Calculated properties

crystal  symmetry  case  method  result
Ti4AlBi2  I4/mcm  (101) surface, ending in Ti over Bi  DFT (r2SCAN)  outward relaxation of surface Ti atoms relative to the slab center -0.41 Å
orthorhombic molybdenum manganese boride MoMn$_2$B$_4$  Immm  (001) surface plane, outermost layer Mn, subsurface B  DFT (r2SCAN)  outward relaxation of surface Mn atoms relative to the slab center 0.05 Å
NiAs-type MgTe  P6$_3$/mmc  (10$\bar{1}$0) surface plane, outermost layer Te, subsurface 2 Mg  r2SCAN+rVV10  outward relaxation of surface Te atoms relative to the slab center 0.06 Å
orthorhombic Cu-Al compound CuAl  Pnma  (100) surface plane, outermost layer Al, subsurface Cu  DFT (r2SCAN)  outward relaxation of surface Al atoms relative to the slab center -0.28 Å
hexagonal lanthanum silver tin sulfide La$_3$AgSnS$_7$  P6$_3$  (11$\bar{2}$0) surface plane, outermost layer a half layer of Ag$_2$Sn$_2$S$_2$, subsurface 2 S  DFT (r2SCAN)  outward relaxation of surface Ag atoms relative to the slab center -0.13 Å; outward relaxation of surface S atoms relative to the slab center -0.22 Å; outward relaxation of surface Sn atoms relative to the slab center -0.82 Å
TiRhSi  Pnma  (100) surface, ending in Ti over Rh  DFT (r2SCAN)  outward relaxation of surface Ti atoms relative to the slab center -0.42 Å
chalcopyrite ZnSiN$_2$  -  (110) surface plane, outermost layer N, subsurface ZnSi  DFT (r2SCAN)  outward relaxation of surface N atoms relative to the slab center 0.07 Å
matlockite-type BaClF  -  (100) surface plane, outermost layer a half layer of BaClF, subsurface BaClF  DFT (r2SCAN)  outward relaxation of surface Ba atoms relative to the slab center -0.26 Å; outward relaxation of surface Cl atoms relative to the slab center -0.01 Å; outward relaxation of surface F atoms relative to the slab center -0.07 Å
orthorhombic barium copper scandium telluride BaCuScTe$_3$  Cmcm  (130) surface plane, outermost layer Cu, subsurface Ba  r2SCAN+rVV10  outward relaxation of surface Cu atoms relative to the slab center -0.59 Å
Y4C7  P21/c  (001) surface, ending in Y over Y  DFT (r2SCAN)  outward relaxation of surface Y atoms relative to the slab center -0.21 Å
orthorhombic P  Pmna  (010) surface plane, outermost layer P, subsurface P  r2SCAN+rVV10  outward relaxation of surface P atoms relative to the slab center 0.01 Å
orthorhombic KAsO$_3$  P2$_1$2$_1$2$_1$  (011) surface plane, outermost layer KO, subsurface KO and O  DFT (r2SCAN)  outward relaxation of surface O atoms relative to the slab center -0.01 Å; outward relaxation of surface K atoms relative to the slab center -0.21 Å
CdZnGe2P4  I-4  (100) surface, ending in 2 P over CdZnGe2  DFT (r2SCAN)  outward relaxation of surface P atoms relative to the slab center -0.04 Å
rhombohedral CaFe$_2$O(BO$_3$)$_2$  R32  (0001) surface plane, outermost layer a half layer of Ca, subsurface O$_3$B  r2SCAN+U  outward relaxation of surface Ca atoms relative to the slab center -0.83 Å
V8GaC4  C2/m  (001) surface, ending in half a plane of Ga over V  DFT (r2SCAN)  outward relaxation of surface Ga atoms relative to the slab center -0.30 Å
CaZn2Al2  I4/mmm  (101) surface, ending in half a plane of Ca over Al  DFT (r2SCAN)  outward relaxation of surface Ca atoms relative to the slab center -0.22 Å
monoclinic Rb$_2$LiLa(BO$_3$)$_2$  P2$_1$/c  (001) surface plane, outermost layer BO, subsurface Rb  DFT (r2SCAN)  outward relaxation of surface O atoms relative to the slab center 0.16 Å; outward relaxation of surface B atoms relative to the slab center -0.15 Å
hexagonal NiSe  P63/mmc  (10-10) surface, ending in Se over 2 Ni  DFT (r2SCAN)  outward relaxation of surface Se atoms relative to the slab center -0.04 Å
Ge5Te4Se  C2/m  (11-1) surface, ending in half a plane of Se over Ge  r2SCAN+rVV10  outward relaxation of surface Se atoms relative to the slab center -0.24 Å
LiAlSi2O6  C2/c  (110) surface, ending in O over AlO  DFT (r2SCAN)  outward relaxation of surface O atoms relative to the slab center 0.08 Å
orthorhombic Sc-Ru-Ga compound ScRuGa  Imma  (101) surface plane, outermost layer a half layer of Ga, subsurface Sc  DFT (r2SCAN)  outward relaxation of surface Ga atoms relative to the slab center -0.05 Å
sperrylite (PtAs$_2$)  -  (110) surface plane, outermost layer As, subsurface Pt$_2$As$_2$  DFT (r2SCAN)  outward relaxation of surface As atoms relative to the slab center -0.02 Å
Zr3N4  Pnma  (001) surface, ending in N over N, Zr and Zr  DFT (r2SCAN)  outward relaxation of surface N atoms relative to the slab center -0.09 Å
CsWCl6  C2/c  (10-1) surface, ending in Cl over Cl and Cl  r2SCAN+U+rVV10  outward relaxation of surface Cl atoms relative to the slab center 0.03 Å
CmPt2  Fd-3m  (111) surface, ending in half a plane of Pt over Cm  DFT (r2SCAN)  outward relaxation of surface Pt atoms relative to the slab center -0.07 Å
rhombohedral copper iron oxide CuFeO$_3$  R$\bar{3}$  (10$\bar{1}$1) surface plane, outermost layer O, subsurface Cu, O and Fe  r2SCAN+U  outward relaxation of surface O atoms relative to the slab center -0.24 Å
orthorhombic lithium barium silicide Li$_2$BaSi  Pmmn  (011) surface plane, outermost layer LiBa, subsurface Si  DFT (r2SCAN)  outward relaxation of surface Ba atoms relative to the slab center -0.13 Å; outward relaxation of surface Li atoms relative to the slab center -0.14 Å
Sc4SbS3  P63/mmc  (10-12) surface, ending in Sb over half a plane of Sc, ScS, half a plane of Sc, Sc and S  DFT (r2SCAN)  outward relaxation of surface Sb atoms relative to the slab center 0.24 Å
Cu2AuPSe4  I-42m  (001) surface, ending in half a plane of Cu over 2 Se  DFT (r2SCAN)  outward relaxation of surface Cu atoms relative to the slab center -1.16 Å
monoclinic silver tin selenide Ag$_2$Sn$_3$Se$_4$  C2/m  (001) surface plane, outermost layer Ag, subsurface Se  r2SCAN+rVV10  outward relaxation of surface Ag atoms relative to the slab center -0.46 Å
orthorhombic hafnium phosphide HfP$_2$  Pnma  (210) surface plane, outermost layer Hf, subsurface 2 P  DFT (r2SCAN)  outward relaxation of surface Hf atoms relative to the slab center -0.33 Å
monoclinic lutetium chromium carbide Lu$_2$Cr$_2$C$_3$  C2/m  (100) surface plane, outermost layer a half layer of C, subsurface Lu  DFT (r2SCAN)  outward relaxation of surface C atoms relative to the slab center -0.18 Å